First-principles data

Crystal & Space group & Case & Theory & Remark & Result \\
\hline
monoclinic Ta₂Pt₃S₂Se₈ & C2/m, #12 & - & rVV10 & - & density of states within about 0.4 eV of the Fermi level 0.339 states/eV per atom; shear modulus (Hill average) 25.52 GPa; Young's modulus (Hill average) 64.67 GPa; Poisson's ratio (Hill average) 0.267 \\
monoclinic Pt₂Cu₃ & C2/m, #12 & neutral B at an interstitial site, 30-site supercell & DFT-HSE06 & - & density of states within about 0.4 eV of the Fermi level 0.319 states/eV per atom \\
monoclinic CuSb & P2₁/m, #11 & - & DFT-r2SCAN & - & density of states within about 0.4 eV of the Fermi level 0.397 states/eV per atom \\
hexagonal Ca₅Ir₃O₁₂ & P-62m, #189 & Bi substituting for Ir, substitution level 1/6 & HSEsol & - & density of states within about 0.4 eV of the Fermi level 0.250 states/eV per atom \\
orthorhombic Ti₄Hf₂Ir₄Co₂AlGa₃ & Fmm2, #42 & - & DFT-HSE06 & doubtful: it relaxed to a cell whose proportions differ from the given one's by over 8% & density of states within about 0.4 eV of the Fermi level 0.390 states/eV per atom; energy of mixing from Ti2HfIr2CoAl2 and Ti2HfIr2CoGa2 in the P-4m2 structure -0.204 meV/atom \\
L12 TaCo₃ & - & Na substituting for Ta, substitution level 1/8 & optB88-vdW & - & density of states within about 0.4 eV of the Fermi level 1.196 states/eV per atom \\
trigonal Sc₉Al₃N₂ & P-3m1, #164 & neutral Sc-site vacancy (13-fold site), 28-site supercell & DFT-HSE06 & - & density of states within about 0.4 eV of the Fermi level 0.549 states/eV per atom \\
orthorhombic Y₂Pd₃RhGe₄ & C222, #21 & Cu substituting for Pd (4-fold site), substitution level 1/9 & DFT-PBEsol & doubtful: it relaxed to a cell whose proportions differ from the given one's by over 8% & density of states within about 0.4 eV of the Fermi level 0.514 states/eV per atom \\
hexagonal Co₄NiCu & P-6, #174 & - & r²SCAN+rVV10 & - & density of states within about 0.4 eV of the Fermi level 0.793 states/eV per atom; spin polarisation near the Fermi level -64.81 %; largest spin moment on one atom 1.972 μB \\
rhombohedral Nb₂Fe₃Co & R-3m, #166 & Pd substituting for Co, substitution level 1/4 & DFT-HSE06 & - & density of states within about 0.4 eV of the Fermi level 0.537 states/eV per atom; spin polarisation near the Fermi level 43.48 %; net spin moment of the cell 43.21 μB; largest spin moment on one atom 3.176 μB \\
rhombohedral SrCa₈Pd₆ & R-3, #148 & neutral Sr self-interstitial, 30-site supercell & DFT-PBEsol & - & density of states within about 0.4 eV of the Fermi level 0.448 states/eV per atom \\
rhombohedral Hf₇TiC₈ & R-3m, #166 & - & DFT-HSE06 & - & density of states within about 0.4 eV of the Fermi level 0.101 states/eV per atom \\
tetragonal Ba₂Ag₄Sn₃Bi & P-4m2, #115 & - & DFT-r2SCAN & - & density of states within about 0.4 eV of the Fermi level 0.445 states/eV per atom \\
tetragonal NiCu₆Zn & P4/mmm, #123 & neutral Ni-site vacancy, 32-site supercell & DFT-r2SCAN & - & density of states within about 0.4 eV of the Fermi level 0.363 states/eV per atom \\
CaAg2Si2 & I4/mmm & neutral Ag-on-Ca antisite, 25-atom cell & DFT-PBEsol & - & density of states within about 0.4 eV of the Fermi level 0.328 states/eV per atom \\
rhombohedral Ti₂WC₂ & R3m, #160 & Nb substituting for Ti (3-fold site), substitution level 1/14 & BEEF-vdW & - & density of states within about 0.4 eV of the Fermi level 0.321 states/eV per atom \\
Ti5O9 & P-1 & - & r²SCAN+D3(BJ) & - & density of states within about 0.4 eV of the Fermi level 0.425 states/eV per atom; spin polarisation near the Fermi level 59.76 %; largest spin moment on one atom 0.459 μB \\
triclinic Y₄PtGa₃ & P1, #1 & - & DFT-r2SCAN & - & density of states within about 0.4 eV of the Fermi level 0.693 states/eV per atom \\
tetragonal Ti₃MnRh₄ & P4/mmm, #123 & neutral Ti-site vacancy (next to 8 Rh and 6 Ti), 32-site supercell & DFT-PBEsol & not the ground state & density of states within about 0.4 eV of the Fermi level 0.714 states/eV per atom; spin polarisation near the Fermi level -14.52 %; net spin moment of the cell 16.59 μB; largest spin moment on one atom 3.670 μB \\
tetragonal TaW₄ & I4/m, #87 & neutral W-site vacancy, 25-site supercell & HSE12 & - & density of states within about 0.4 eV of the Fermi level 0.369 states/eV per atom \\
rhombohedral In₅NAs₃Sb & R3m, #160 & Te substituting for Sb, substitution level 1/4 & DFT-PBEsol & - & density of states within about 0.4 eV of the Fermi level 0.102 states/eV per atom \\
tetragonal ScNbPd₆ & P4/mmm, #123 & Pt substituting for Pd (next to 4 Nb and 8 Pd), substitution level 1/24 & DFT-r2SCAN & - & density of states within about 0.4 eV of the Fermi level 0.393 states/eV per atom \\
Ru3Rh2CoAl6 & Immm & - & HSE03 & - & density of states within about 0.4 eV of the Fermi level 0.242 states/eV per atom \\
tetragonal V₅Se₄ & I4/m, #87 & - & AM05 & - & density of states within about 0.4 eV of the Fermi level 0.779 states/eV per atom \\
triclinic Al₂PAs & P-1, #2 & - & HISS+SOC & - & density of states within about 0.4 eV of the Fermi level 0.126 states/eV per atom \\
triclinic Zr₁₀Mo₁₀B₂C₁₃ & P1, #1 & far configuration & DFT-r2SCAN & - & density of states within about 0.4 eV of the Fermi level 0.434 states/eV per atom \\
Cu2TiTe3 & - & I substituting for Te (next to 3 Cu and 2 Ti) in a sheet, 16.7% I & r²SCAN+SOC & - & density of states within about 0.4 eV of the Fermi level 0.573 states/eV per atom \\
trigonal MgY₂S₃ & P-3m1, #164 & - & DFT-PBEsol & doubtful & density of states within about 0.4 eV of the Fermi level 0.244 states/eV per atom \\
1T-TiTe₂ & P-3m1, #164 & Ta substituting for Ti, substitution level 1/9 & HISS & - & density of states within about 0.4 eV of the Fermi level 0.265 states/eV per atom \\
trigonal Co₂AlSi₂ & P-3m1, #164 & Mo substituting for Co, substitution level 1/12 & DFT-HSE06 & - & density of states within about 0.4 eV of the Fermi level 0.261 states/eV per atom \\
MgLa2Ni3Sb4 & P-4m2 & neutral La vacancy, 30-atom cell & DFT-HSE06 & - & density of states within about 0.4 eV of the Fermi level 0.321 states/eV per atom \\
monoclinic Zr₅C₄N & C2/m, #12 & neutral Zr-site vacancy (site 3 of 3), 30-site supercell & DFT-PBEsol & doubtful: it relaxed to a cell whose proportions differ from the given one's by over 8% & density of states within about 0.4 eV of the Fermi level 0.299 states/eV per atom \\